Computed values

binary-encounter-Bethe (BEB) theory on Hartree-Fock orbitals with an ωB97M-V threshold gives gaseous Mo(CO)(NO) (name: carbonyl(nitrosyl)molybdenum) (remark: not checked against measurements; its ionization threshold is unsure; Hartree-Fock's electronic state may differ from DFT's; a ground state's spin is unsure) an electron-impact total ionization cross section (TICS) at 50 eV of 9.82 Å², an electron-impact total ionization cross section (TICS) at 70 eV of 10.6 Å², an electron-impact total ionization cross section (TICS) at 100 eV of 10.7 Å², an electron-impact total ionization cross section (TICS) at 200 eV of 8.94 Å², an electron-impact total ionization cross section (TICS) at 500 eV of 5.49 Å² and an electron-impact total ionization cross section (TICS) at 1000 eV of 3.39 Å². binary-encounter-Bethe (BEB) theory on Hartree-Fock orbitals with an ωB97M-V threshold gives gaseous BMe(NEt2) (name: (diethylamido)(methyl)boron) (remark: not checked against measurements) an electron-impact total ionization cross section (TICS) at 50 eV of 16.6 Å², an electron-impact total ionization cross section (TICS) at 70 eV of 17.6 Å², an electron-impact total ionization cross section (TICS) at 100 eV of 17.2 Å², an electron-impact total ionization cross section (TICS) at 200 eV of 13.6 Å², an electron-impact total ionization cross section (TICS) at 500 eV of 7.93 Å² and an electron-impact total ionization cross section (TICS) at 1000 eV of 4.80 Å². binary-encounter-Bethe (BEB) theory on Hartree-Fock orbitals with an ωB97M-V threshold gives gaseous Rh(iPr-amd)(CO) (name: carbonyl(N,N'-diisopropylacetamidinato)rhodium) (remark: not checked against measurements; Hartree-Fock's electronic state may differ from DFT's) an electron-impact total ionization cross section (TICS) at 50 eV of 30.0 Å², an electron-impact total ionization cross section (TICS) at 70 eV of 32.3 Å², an electron-impact total ionization cross section (TICS) at 100 eV of 32.0 Å², an electron-impact total ionization cross section (TICS) at 200 eV of 26.0 Å², an electron-impact total ionization cross section (TICS) at 500 eV of 15.5 Å² and an electron-impact total ionization cross section (TICS) at 1000 eV of 9.49 Å². binary-encounter-Bethe (BEB) theory on Hartree-Fock orbitals with an ωB97M-V threshold gives gaseous Ru(allyl)2(CO) (name: bis(allyl)(carbonyl)ruthenium) (remark: not checked against measurements; Hartree-Fock's electronic state may differ from DFT's) an electron-impact total ionization cross section (TICS) at 50 eV of 20.6 Å², an electron-impact total ionization cross section (TICS) at 70 eV of 22.0 Å², an electron-impact total ionization cross section (TICS) at 100 eV of 21.7 Å², an electron-impact total ionization cross section (TICS) at 200 eV of 17.6 Å², an electron-impact total ionization cross section (TICS) at 500 eV of 10.5 Å² and an electron-impact total ionization cross section (TICS) at 1000 eV of 6.39 Å². binary-encounter-Bethe (BEB) theory on Hartree-Fock orbitals with an ωB97M-V threshold predicts that gaseous BCl(OiPr) (name: chloro(isopropoxo)boron) (remark: not checked against measurements) has an electron-impact total ionization cross section (TICS) at 50 eV of 12.7 Å², an electron-impact total ionization cross section (TICS) at 70 eV of 13.6 Å², an electron-impact total ionization cross section (TICS) at 100 eV of 13.4 Å², an electron-impact total ionization cross section (TICS) at 200 eV of 10.8 Å², an electron-impact total ionization cross section (TICS) at 500 eV of 6.36 Å² and an electron-impact total ionization cross section (TICS) at 1000 eV of 3.87 Å². binary-encounter-Bethe (BEB) theory on Hartree-Fock orbitals with an ωB97M-V threshold gives gaseous GeMe2Et (name: ethyldimethylgermanium) (remark: not checked against measurements) an electron-impact total ionization cross section (TICS) at 50 eV of 14.7 Å², an electron-impact total ionization cross section (TICS) at 70 eV of 15.3 Å², an electron-impact total ionization cross section (TICS) at 100 eV of 14.6 Å², an electron-impact total ionization cross section (TICS) at 200 eV of 11.3 Å², an electron-impact total ionization cross section (TICS) at 500 eV of 6.45 Å² and an electron-impact total ionization cross section (TICS) at 1000 eV of 3.87 Å². binary-encounter-Bethe (BEB) theory on Hartree-Fock orbitals with an ωB97M-V threshold predicts that gaseous Ta(NEt2) (name: (diethylamido)tantalum) (remark: not checked against measurements; its ionization threshold is unsure; Hartree-Fock's electronic state may differ from DFT's) has an electron-impact total ionization cross section (TICS) at 50 eV of 18.5 Å², an electron-impact total ionization cross section (TICS) at 70 eV of 19.1 Å², an electron-impact total ionization cross section (TICS) at 100 eV of 18.3 Å², an electron-impact total ionization cross section (TICS) at 200 eV of 14.2 Å², an electron-impact total ionization cross section (TICS) at 500 eV of 8.24 Å² and an electron-impact total ionization cross section (TICS) at 1000 eV of 4.97 Å². binary-encounter-Bethe (BEB) theory on Hartree-Fock orbitals with an ωB97M-V threshold predicts that gaseous RhCp(CO)(NCMe) (name: (acetonitrile)(carbonyl)(cyclopentadienyl)rhodium) (remark: not checked against measurements; Hartree-Fock's electronic state may differ from DFT's) has an electron-impact total ionization cross section (TICS) at 50 eV of 24.1 Å², an electron-impact total ionization cross section (TICS) at 70 eV of 25.7 Å², an electron-impact total ionization cross section (TICS) at 100 eV of 25.3 Å², an electron-impact total ionization cross section (TICS) at 200 eV of 20.6 Å², an electron-impact total ionization cross section (TICS) at 500 eV of 12.3 Å² and an electron-impact total ionization cross section (TICS) at 1000 eV of 7.53 Å². binary-encounter-Bethe (BEB) theory on Hartree-Fock orbitals with an ωB97M-V threshold gives gaseous HfCp(OMe)2 (name: (cyclopentadienyl)dimethoxohafnium) (remark: not checked against measurements; Hartree-Fock's electronic state may differ from DFT's) an electron-impact total ionization cross section (TICS) at 50 eV of 22.4 Å², an electron-impact total ionization cross section (TICS) at 70 eV of 23.8 Å², an electron-impact total ionization cross section (TICS) at 100 eV of 23.4 Å², an electron-impact total ionization cross section (TICS) at 200 eV of 18.8 Å², an electron-impact total ionization cross section (TICS) at 500 eV of 11.1 Å² and an electron-impact total ionization cross section (TICS) at 1000 eV of 6.78 Å². binary-encounter-Bethe (BEB) theory on Hartree-Fock orbitals with an ωB97M-V threshold predicts that gaseous VMe4 (name: tetramethylvanadium) (remark: not checked against measurements; Hartree-Fock's electronic state may differ from DFT's) has an electron-impact total ionization cross section (TICS) at 50 eV of 15.0 Å², an electron-impact total ionization cross section (TICS) at 70 eV of 15.8 Å², an electron-impact total ionization cross section (TICS) at 100 eV of 15.4 Å², an electron-impact total ionization cross section (TICS) at 200 eV of 12.3 Å², an electron-impact total ionization cross section (TICS) at 500 eV of 7.24 Å² and an electron-impact total ionization cross section (TICS) at 1000 eV of 4.40 Å². binary-encounter-Bethe (BEB) theory on Hartree-Fock orbitals with an ωB97M-V threshold predicts that gaseous AlMe(NMe3) (name: methyl(trimethylamine)aluminium) (remark: not checked against measurements) has an electron-impact total ionization cross section (TICS) at 50 eV of 17.1 Å², an electron-impact total ionization cross section (TICS) at 70 eV of 17.5 Å², an electron-impact total ionization cross section (TICS) at 100 eV of 16.6 Å², an electron-impact total ionization cross section (TICS) at 200 eV of 12.8 Å², an electron-impact total ionization cross section (TICS) at 500 eV of 7.32 Å² and an electron-impact total ionization cross section (TICS) at 1000 eV of 4.40 Å². binary-encounter-Bethe (BEB) theory on Hartree-Fock orbitals with an ωB97M-V threshold predicts that gaseous InMe(tBu) (name: (tert-butyl)(methyl)indium) (remark: not checked against measurements) has an electron-impact total ionization cross section (TICS) at 50 eV of 17.5 Å², an electron-impact total ionization cross section (TICS) at 70 eV of 18.4 Å², an electron-impact total ionization cross section (TICS) at 100 eV of 17.8 Å², an electron-impact total ionization cross section (TICS) at 200 eV of 14.1 Å², an electron-impact total ionization cross section (TICS) at 500 eV of 8.37 Å² and an electron-impact total ionization cross section (TICS) at 1000 eV of 5.11 Å². binary-encounter-Bethe (BEB) theory on Hartree-Fock orbitals with an ωB97M-V threshold predicts that gaseous ZnH(NEt2) (name: (diethylamido)hydridozinc) (remark: not checked against measurements) has an electron-impact total ionization cross section (TICS) at 50 eV of 15.0 Å², an electron-impact total ionization cross section (TICS) at 70 eV of 16.1 Å², an electron-impact total ionization cross section (TICS) at 100 eV of 15.8 Å², an electron-impact total ionization cross section (TICS) at 200 eV of 12.9 Å², an electron-impact total ionization cross section (TICS) at 500 eV of 7.88 Å² and an electron-impact total ionization cross section (TICS) at 1000 eV of 4.90 Å². binary-encounter-Bethe (BEB) theory on Hartree-Fock orbitals with an ωB97M-V threshold predicts that gaseous GaMe2(Me-amd) (name: (N,N'-dimethylacetamidinato)dimethylgallium) (remark: not checked against measurements) has an electron-impact total ionization cross section (TICS) at 50 eV of 21.4 Å², an electron-impact total ionization cross section (TICS) at 70 eV of 22.8 Å², an electron-impact total ionization cross section (TICS) at 100 eV of 22.4 Å², an electron-impact total ionization cross section (TICS) at 200 eV of 18.0 Å², an electron-impact total ionization cross section (TICS) at 500 eV of 10.8 Å² and an electron-impact total ionization cross section (TICS) at 1000 eV of 6.66 Å². binary-encounter-Bethe (BEB) theory on Hartree-Fock orbitals with an ωB97M-V threshold gives gaseous CH2OMe (name: methoxymethyl radical) (remark: not checked against measurements) an electron-impact total ionization cross section (TICS) at 50 eV of 6.25 Å², an electron-impact total ionization cross section (TICS) at 70 eV of 6.83 Å², an electron-impact total ionization cross section (TICS) at 100 eV of 6.81 Å², an electron-impact total ionization cross section (TICS) at 200 eV of 5.59 Å², an electron-impact total ionization cross section (TICS) at 500 eV of 3.36 Å² and an electron-impact total ionization cross section (TICS) at 1000 eV of 2.06 Å². binary-encounter-Bethe (BEB) theory on Hartree-Fock orbitals with an ωB97M-V threshold predicts that gaseous MnI(CO)2 (name: dicarbonyliodomanganese) (remark: not checked against measurements; Hartree-Fock's electronic state may differ from DFT's) has an electron-impact total ionization cross section (TICS) at 50 eV of 12.5 Å², an electron-impact total ionization cross section (TICS) at 70 eV of 13.1 Å², an electron-impact total ionization cross section (TICS) at 100 eV of 12.8 Å², an electron-impact total ionization cross section (TICS) at 200 eV of 10.4 Å², an electron-impact total ionization cross section (TICS) at 500 eV of 6.31 Å² and an electron-impact total ionization cross section (TICS) at 1000 eV of 3.90 Å².